DFT results

1. Be4TeS3 in Pm, no. 6: r²SCAN+D3(BJ) orientationally averaged effective hole mass (harmonic average) 0.368 m_e, Γ-point frequency of the computational cell's topmost phonon branch 648.4 cm-1, BeTe–BeS mixing energy (R-3m endmembers as reference) 50.42 meV/atom
2. Al4InP3N2 in R3m, no. 160: SCAN density of states within about 0.2 eV of the Fermi energy 0.053 states/eV per atom
3. In3BPSb3 in R3m, no. 160: HSE06 hybrid DFT E_f 0.1 eV/atom
4. V2In in I4/mmm: DFT (PBEsol) bulk modulus K 147 GPa
5. SrCaNCl in R-3m: GW (G0W0@r²SCAN) calculated band gap 3.6 eV
6. SrNa2SbF in P4/mmm, no. 123: HSE06 hybrid DFT calculated band gap 1.5 eV
7. SrAg5 in P6/mmm: LDA (VWN) density of states within about 0.2 eV of the Fermi energy 0.387 states/eV per atom
8. ZrSn3S6Se2 in R-3m, on the lattice of TiSn3S6Se2: r2SCAN meta-GGA calculated band gap 0.7 eV